Calculated properties

With rev-vdW-DF2, we obtain for the reaction Ir(CH2CHCHCH2)(Cp)* + O* → Ir(CH2CHCCH2)(Cp)* + OH* on Ir(111) precovered with 7.4 O per nm² (1.61 nm² cell) (remark: this method missed its lab check on clean surfaces' barriers; the barrier may be too high, as the path starts above the reactants' lowest state; a lower path, on which other bonds change too, may exist; the clean surface's cell may differ in width; the clean surface's value is doubtful) an energy of the transition state less that on the clean surface, both relative to the gas of 1.66 eV.
With RPBE//rev-vdW-DF2, we obtain for the reaction (CH3)2NNH2* → CH3N(CH2)NH2* + H* on Ru(0001) precovered with 0.6 p-cymene per nm² (1.59 nm² cell, cymene: p-cymene) (remark: the clean surface's cell may differ in width) an energy of the transition state less that on the clean surface, both relative to the gas of 0.32 eV.
Calculations on adsorbed Si3H8 reacting with adsorbed F to give adsorbed SiH3SiH2SiH2 plus adsorbed HF on the Si-terminated (110) surface of Mo3Si precovered with 14.8 F per nm² (1.35 nm² cell) with r2SCAN+rVV10//rev-vdW-DF2 (remark: the same calculation in rev-vdW-DF2 missed its lab check on clean surfaces' barriers; the layer has a lower arrangement that the search missed; the barrier may be too high, as the path starts above the reactants' lowest state; the surface itself rearranges; the layer rearranges into a higher form than its reference, and a lower one may exist; may include a further rebuilding of the surface; it binds differently on the clean surface) yield an energy of the transition state less that on the clean surface, both relative to the gas of 2.66 eV.
With optB88-vdW//rev-vdW-DF2, we obtain for the elementary step SiH(CH3)3* → Si(CH3)3* + H* on Br-covered Mo(110) with 5.3 preadsorbed Br atoms per nm² (1.12 nm² cell) (remark: the same calculation in rev-vdW-DF2 missed its lab check on clean surfaces' barriers; the layer rearranges into a higher form than its reference, and a lower one may exist; the clean surface's value is doubtful; it binds differently on the clean surface) an energy of the transition state less that on the clean surface, both relative to the gas of -0.04 eV.
With RPBE//rev-vdW-DF2, we obtain for the reaction Pt(CH3)2(CO)2* → Pt(CH3)(CO)2* + CH3* on Si-terminated PtSi(011) (axes b < a < c) precovered with 5.7 I per nm² (1.58 nm² cell) (remark: the surface itself rearranges; the layer rearranges into a higher form than its reference, and a lower one may exist; it binds differently on the clean surface) an energy of the transition state less that on the clean surface, both relative to the gas of 3.45 eV.
Calculations on the reaction Rh(acac)(cod)* → Rh(CH3C(O)CHC(CH2)O)(cod)* + H* on Rh(211) precovered with 7.9 O per nm² (1.78 nm² cell, acac: acetylacetonate, cod: 1,5-cyclooctadiene) with optB88-vdW//rev-vdW-DF2 (remark: the same calculation in rev-vdW-DF2 missed its lab check on clean surfaces' barriers; the clean surface was searched harder than the layer; it binds differently on the clean surface) yield an energy of the transition state less that on the clean surface, both relative to the gas of 2.42 eV.
With rev-vdW-DF2, we obtain for the reaction Ti(C6H6)2* → Ti(cyclo[CCHCHCHCHCH])(C6H6)* + H* on Si-terminated C54-TiSi2(111) precovered with 3.9 N(CH3)2 per nm² (1.82 nm² cell) (remark: this method missed its lab check on clean surfaces' barriers; the surface itself rearranges; the layer rearranges into a higher form than its reference, and a lower one may exist; the search may have missed a lower arrangement of the layer; it binds differently on the clean surface) an energy of the transition state less that on the clean surface, both relative to the gas of 1.77 eV.
With rev-vdW-DF2, we obtain for the TaSi2(10-12) surface reaction Si2H6* → SiH3SiH2* + H* (Si-terminated slab, 11.8 at./nm² of preadsorbed Si) (1.53 nm² cell) (remark: this method missed its lab check on clean surfaces' barriers; it binds differently on the clean surface; the clean surface's value is doubtful) an energy of the transition state less that on the clean surface, both relative to the gas of 1.44 eV.
With rev-vdW-DF2, we obtain for the reaction CoCp(CO)2* → Co(CO)2* + (Cp)* on Si-terminated CoSi2(111) precovered with 3.4 (Cp) per nm² (1.49 nm² cell) (remark: this method missed its lab check on clean surfaces' barriers; the barrier may be far too high, as the path may not begin at the reactant's lowest pose; the layer rearranges into a higher form than its reference, and a lower one may exist; the search may have missed a lower arrangement of the layer; DFT didn't follow the whole path; it binds differently on the clean surface; the clean surface's value is doubtful) an energy of the transition state less that on the clean surface, both relative to the gas of 1.95 eV.
Calculations on the reaction Ti(N(CH3)2)2Cl2* + H* → Ti(N(CH3)2)2Cl* + HCl* on Al-terminated γ-TiAl(110) precovered with 6.6 H per nm² (1.37 nm² cell) with optB88-vdW//rev-vdW-DF2 (remark: the same calculation in rev-vdW-DF2 missed its lab check on clean surfaces' barriers; the layer has a lower arrangement that the search missed; the layer rearranges into a lower form than its reference; only an estimate, as no saddle converged) yield an energy of the transition state less that on the clean surface, both relative to the gas of -0.42 eV.
Calculations on the reaction HI* → H* + I* on Ni-terminated δ-Ni2Si(100) (axes b < a < c) precovered with 6.7 I per nm² (1.05 nm² cell) with rev-vdW-DF2 (remark: this method missed its lab check on clean surfaces' barriers; the barrier may be too high, as the path starts above the reactants' lowest state; the saddle is mainly another motion than the bond's breaking; the clean surface's value is doubtful) yield an energy of the transition state less that on the clean surface, both relative to the gas of 0.42 eV.
With RPBE//rev-vdW-DF2, we obtain for the reaction SiH3N(CH3)2* → N(CH3)2* + SiH3* on Si-terminated NbSi2(10-12) precovered with 16.9 Nb per nm² (1.53 nm² cell) (remark: the surface itself rearranges; counts from the reactant's rearranged layer; the layer is metastable; only an estimate, as no saddle converged; the clean surface's value is doubtful) an energy of the transition state less that on the clean surface, both relative to the gas of -1.45 eV.
Calculations on the reaction Ni(CH2CHCH2)(Cp)* → Ni(CH2CCH2)(Cp)* + H* on Si-terminated NiSi2(111) precovered with 2.6 N(CH3)2 per nm² (1.15 nm² cell) with rev-vdW-DF2 (remark: this method missed its lab check on clean surfaces' barriers; the clean surface's value is doubtful; it binds differently on the clean surface) yield an energy of the transition state less that on the clean surface, both relative to the gas of 1.12 eV.
Calculations on the reaction Al(CH3)3* → Al(CH3)2* + CH3* on Al-terminated RuAl(100) precovered with 1.9 dmbd per nm² (1.61 nm² cell, dmbd: 2,3-dimethylbutadiene) with optB88-vdW//rev-vdW-DF2 (remark: the same calculation in rev-vdW-DF2 missed its lab check on clean surfaces' barriers; the clean surface's cell may differ in width) yield an energy of the transition state less that on the clean surface, both relative to the gas of 0.49 eV.
Calculations on the reaction Ni(tmeda)Cl2* → Ni(tmeda)Cl* + Cl* on Ni/Si-terminated NiSi(111) precovered with 3.9 I per nm² (1.54 nm² cell, tmeda: tetramethylethylenediamine) with rev-vdW-DF2 (remark: this method missed its lab check on clean surfaces' barriers; it binds differently on the clean surface) yield an energy of the transition state less that on the clean surface, both relative to the gas of 0.90 eV.
Calculations on the formation of Al(CH3)Cl* and CH3* from Al(CH3)2Cl* on the Al/Sc-terminated (111) facet of Al3Sc already carrying 10.3 Sc adatoms per nm² (1.16 nm² cell) with rev-vdW-DF2 (remark: this method missed its lab check on clean surfaces' barriers; the barrier may be too high, as the path starts above the reactants' lowest state; the clean surface's value is doubtful) yield an energy of the transition state less that on the clean surface, both relative to the gas of -1.32 eV.
Calculations on the reaction RhCl(CO)2* → RhCl(CO)* + CO* on Si-terminated MnP-type RhSi(011) (axes b < a < c) precovered with 20.2 Rh per nm² (1.58 nm² cell) with r2SCAN+rVV10//rev-vdW-DF2 (remark: the same calculation in rev-vdW-DF2 missed its lab check on clean surfaces' barriers; the surface itself rearranges; the clean surface's value is doubtful) yield an energy of the transition state less that on the clean surface, both relative to the gas of -1.91 eV.
Calculations on the reaction AlH(CH3)2* → AlH(CH3)* + CH3* on Al/Ir-terminated IrAl(110) precovered with 7.8 CH3 per nm² (1.02 nm² cell) with optB88-vdW//rev-vdW-DF2 (remark: the same calculation in rev-vdW-DF2 missed its lab check on clean surfaces' barriers; the saddle has no imaginary mode on a rigid slab; the surface itself rearranges; the layer rearranges into a higher form than its reference, and a lower one may exist; the clean surface was searched harder than the layer; it binds differently on the clean surface) yield an energy of the transition state less that on the clean surface, both relative to the gas of 3.42 eV.
Calculations on the reaction Al(CH3)3* → Al(CH3)2* + CH3* on Al/Ni-terminated NiAl(110) precovered with 3.0 Me-amd per nm² (1.64 nm² cell, Me-amd: N,N'-dimethylacetamidinate) with RPBE//rev-vdW-DF2 (remark: the saddle has no imaginary mode on a rigid slab; it binds differently on the clean surface; the clean surface's cell may differ in width) yield an energy of the transition state less that on the clean surface, both relative to the gas of 3.30 eV.
Calculations on adsorbed SiH3Cl → adsorbed SiH2Cl + adsorbed H on Co/Si-terminated CoSi(100) bearing 0.6 iPr-dad ligands per nm² (1.56 nm² cell, iPr-dad: 1,4-diisopropyl-1,4-diazabutadiene) with RPBE//rev-vdW-DF2 (remark: the clean surface's value is doubtful; the clean surface's cell may differ in width) yield an energy of the transition state less that on the clean surface, both relative to the gas of -0.04 eV.
With r2SCAN+rVV10//rev-vdW-DF2, we obtain for the reaction IrCl(CO)3* → Ir(CO)3* + Cl* on Si-terminated IrSi(011) (axes b < a < c) precovered with 7.6 CH3 per nm² (1.57 nm² cell) (remark: the same calculation in rev-vdW-DF2 missed its lab check on clean surfaces' barriers; the saddle has no imaginary mode on a rigid slab; the surface itself rearranges; the layer rearranges into a higher form than its reference, and a lower one may exist; it binds differently on the clean surface) an energy of the transition state less that on the clean surface, both relative to the gas of 3.25 eV.